| formula | symmetry | system | method | result | experiment |
|---|---|---|---|---|---|
| beta-gallium oxide | - | - | r²SCAN+rVV10 | formation energy -2.1 eV atom⁻¹ | formation enthalpy = -1083.3 kJ/mol (298 K) |
| AlWO₄F | C2/c | - | r2SCAN meta-GGA | calculated band gap 4.9 eV | - |
| PaCoSi₃H | I4mm | - | r2SCAN meta-GGA | net spin moment 0.0 μ_B/atom | - |
| Ruddlesden–Popper potassium tetrafluoronickelate(II) | - | - | HSE06 hybrid DFT | calculated band gap 6.4 eV | - |
| Pd₄InAl₃ | P2₁ | - | r2SCAN meta-GGA | average volume per atom 15 Å³ per atom | - |
| Y2Ta2O7Cl2 | C2/m | - | G₀W₀@r²SCAN | minimum direct band gap Eg (G0W0 on r2SCAN) 5.51 eV; offset of the smallest direct gap above the band gap in G0W0 starting from r2SCAN 0.29 eV | - |
| Mg₂Ni₅CuB | P4/mmm | (001) surface, without spin polarization | r2SCAN meta-GGA | surface formation energy 2.0 J/m² | - |
| demicheleite-(Br) (bismuth sulfobromide) | - | (101) surface | r²SCAN+rVV10 | surface formation energy 0.2 J/m² | - |